Crystal & Space group & Case & Functional & Remark & Theoretical band gap [eV] & experiment \\
\hline
BaCa2PAs & P4mm & +1.6% biaxial strain in the (100) plane, other dimensions held & HSE06@PBE & - & 2.15 & - \\
Si5C4Ge & I-4 & +1% biaxial strain in the (001) plane & HSE06@PBE & - & 1.58 & - \\
ordered GeS₀.₂₅Se₀.₅Te₀.₂₅ & #6 & - & HSE06 & - & 1.10 & - \\
Cd₅ZnSSe₅ & #6 & - & PBE0@PBE & - & 2.10 & - \\
TiWCP & #160 & (101̄0) plane strained biaxially by +3.6%, remaining dimensions unchanged & PBEsol & - & 0.00 & - \\
rock-salt ScN & Fm-3m & at 5 GPa & PBE & - & 0.00 & ScN (Fm-3m) at ambient pressure: band gap 0.9 eV \\
ordered Na₁.₅Li₁.₅Sb & #156 & - & GW (G0W0@PBE) & - & 1.52 & - \\
SrPbBiTaO₆ & #38 & Amm2 ordering, 100% unlike pairs & PBE & - & 1.40 & - \\
VWN₂ & #25 & - & PBEsol & - & 0.00 & - \\
α-AlF₃ & - & - & HSE06@PBE & - & 10.19 & band gap 11.0 eV (approximate value) \\
Sr₂TiSnO₆ & #99 & - & r2SCAN & - & 3.61 & - \\
ZrTaNbN₃ & #12 & - & PBE & - & 0.00 & - \\
ordered Mg₁.₅Zn₁.₅Al₂N₄ & #5 & +3% strain along the [010] axis, no transverse cell relaxation & HSE06@PBE & - & 2.93 & - \\
body-centered tetragonal ZnO & - & +2% strain along the [001] axis, no transverse cell relaxation & HSE06@PBE & - & 2.47 & unstrained ZnO (phase not stated): band gap 3.4 eV (Zn-excess phosphor) \\
Na₃SbS₄ & #217 & - & HSE06@PBE & - & 2.97 & - \\
ZnHgS2 & P-4m2 & -0.75% uniaxial strain along [100] & GW (G0W0@PBE) & - & 1.13 & - \\
Ti₄AlC₂Sn & #187 & applied [112̄0]–[0001] shear of +2.25% & LAK & - & 0.00 & - \\
ordered Sn₀.₂₅Ge₀.₇₅Se & #6 & (001) plane strained biaxially by +1.5%, remaining dimensions unchanged & HSE06@PBE & doubtful: the step to a band edge, which was taken from another method's bands, may not hold here & 1.22 & - \\
ZrTa₃Nb₄N₈ & #156 & - & PBE & - & 0.00 & - \\
ScGaO₃ & #161 & - & HSE06 & - & 5.25 & - \\
rock-salt CaS & - & - & HSE06@PBE & - & 3.59 & band gap 4.41 eV \\
Ca₂CoSi₂O₇ & #113 & FM ordering & r2SCAN0 & - & 5.40 & - \\
Sb2Se3 & Pnma & +2% uniaxial strain along [010] & HSE06@PBE & - & 1.15 & unstrained Sb2Se3 (orthorhombic, Pnma): band gap 1.2 eV \\
B8 FeO & - & - & PBE & - & 0.00 & - \\